First-principles data

According to ωB97M-V/SMD//B3LYP-D4, the first transition state in the aqueous cleavage of the B-F bond of [B(OH)2F-F]⁻ by acid hydrolysis with H3O⁺ (3 further explicit waters, etchant at 1 mol/L, dissociative path; at this point: B-F breaks and H transfer) has a B-F Wiberg bond order (bond to the leaving group) of 0.24, an intrinsic atomic orbital charge on the central B of 1.02 e and an intrinsic atomic orbital charge on the leaving F of -0.58 e.
According to hybrid DFT (HSE06), V_O near the Al2O3/4H-SiC(0001) interface (1.8 Å inside the a-Al2O3 layer, measured from interface 2 with the C-face (000-1) of 4H-SiC, site bonded to 3 Al atoms) (remark: one site in one model) has a net spin moment (charge state +2) of 0.00 μB and a shortest distance across the vacancy, Al-Al (charge state +2) of 3.55 Å.
According to B2GP-PLYP-D3(BJ)//ωB97X-D3(BJ), the gas-phase dissociative electron attachment e⁻ + RhCp(py) → RhCp⁻ + pyridine (py: pyridine) (remark: not checked against measurements) has a thermochemical threshold energy at 0 K of 1.95 eV.
According to r²SCAN ΔSCF on HSE06 geometries, a Ga atom (bonded to 4 O at 1.84 to 1.91 Å; 3.1 Å into the amorphous In3GaZn2O8 from the interface) in a stack of amorphous Al2O3 film on amorphous In3GaZn2O8 (remark: atoms' shifts narrowly missed their lab check; one small model of the interface) has a core-level Ga 2p binding-energy shift (relative to the mean line inside the amorphous In3GaZn2O8) of -0.47 eV.
According to hybrid DFT (HSE06), iron on the aluminum site in corundum (aluminium oxide) (charge -2, spin 3/2, about C3 symmetry, nucleus: Al with 6 O at 1.77 to 2.03 Å, 3.1 Å from the atom with the most spin, mean of 3 alike) (remark: the isotropic part lacks core polarization) has an isotropic ²⁷Al hyperfine coupling a of 0.67 MHz and an axial ²⁷Al hyperfine coupling b (A∥ = a + 2b) of 0.68 MHz.
According to ωB97X-D3(BJ), gaseous AlOF2⁺ (triplet, cation of: difluorooxoaluminium) has a Al-O distance of 2.046 Å, a Al-F distance (center to ligand) of 1.601 Å, a F-Al-F angle of 156 degrees and a F-Al-O angle of 102 degrees.
According to r²SCAN+rVV10, the etch step (*Ge)SiF3 + H(g) → *Ge• + SiHF3(g) (H• breaking the last Si-Ge back bond, from the Si side; once the site has reacted with 2 F2) on F-terminated Si0.5Ge0.5(100)-(2×1) surface with one F per dimer atom (four-coordinate silicon site, initial bond distances 1.56, 1.59 and 1.59 Å to fluorine and 2.36 Å to germanium, 1.22 nm² cell) (remark: not checked against measurements; one random arrangement of the alloy) has an adsorption energy before reaction (negative if bound) of -0.06 eV and a reaction energy (from the separated reactants to the separated products) of -1.56 eV.
According to HSE06 on r²SCAN geometries, an O atom (bonded to 3 In and 1 Ga; 2.96 Å from the defect) at interstitial H (charge -1; as H on metal; nearest metals Ga at 1.6 Å, Ga at 2.4 Å, Zn at 2.5 Å, Zn at 3.0 Å and In at 3.5 Å) in amorphous In-Ga-Zn oxide (In:Ga:Zn = 2:2:1) (remark: such values missed their lab check; a learned potential made the glass; usually not the lowest form at this charge; includes a lasting rearrangement of the glass) has a quadrupole coupling C_Q of ¹⁷O of 2.35 MHz.
At the r²SCAN-D4//PBE0-D3(BJ) level, the gas-phase reaction SbH3 + NH3 → SbH2(NH2) + H2 (remark: not checked against measurements) shows a reaction enthalpy at 298 K of 35.0 kJ/mol.
At the PBE0-D3(BJ)//ωB97X-D3(BJ) level, gaseous GaMe2(NiPr2) (name: (diisopropylamido)dimethylgallium) shows a vertical ionization energy of 7.43 eV.
According to DFT (r2SCAN), an O atom (bonded to 2 In and 1 Ga; 3.06 Å from the defect) at interstitial H (charge -1; as a hydroxyl; nearest metals In at 2.6 Å, Ga at 2.7 Å, In at 2.7 Å, In at 2.7 Å and In at 2.8 Å) in a-InGaZnO (In:Ga:Zn = 10:1:1) (remark: not checked against measurements; a learned potential made the glass; it may ionize in a larger cell; metals trap two of the electrons, and in HSE06 such forms are almost never as stable as charge +1; without the cell's charged background, about 0.2 eV higher per unit of positive charge; with the core hole its sign may differ) has an initial-state O 1s binding-energy shift (relative to its element's mean in the defect-free film) of 0.12 eV and an initial-state O 1s binding-energy shift (relative to the same atom without the defect) of 0.27 eV.
At the RPBE + defect scattering theory level, Al3Ti (titanium trialuminide) [I4/mmm] (D0_22 structure) (remark: not checked against measurements) shows a residual resistivity per at.% of excess Al (dilute limit, with Al on Ti's site as the compensating defect) of 28.6 μΩ cm and a residual resistivity per at.% of excess Ti (dilute limit, with Ti on Al's site as the compensating defect, at the 2b Al site) of 7.43 μΩ cm.